We ran r2SCAN+rVV10 on MoOCl4 adsorbed on a full inhibitor layer of butylphosphonic acid (bound by BuPO3H2 + OH* → PC4H10O3* + H2O; 3.4 per nm²) on amorphous SiO₂ with 4.1×10¹⁴ OH/cm² (surface cell area 1.45 nm²) (remark: one patch of a glass that a learned potential made; the slab has a lower form) and found that its shortest distance from the molecule's Mo to an inhibitor's O is 2.58 Å, its height of the precursor's Mo above the undisturbed layer's top heavy atom is -2.4 Å and its net Bader charge of the adsorbed molecule is -0.02 e.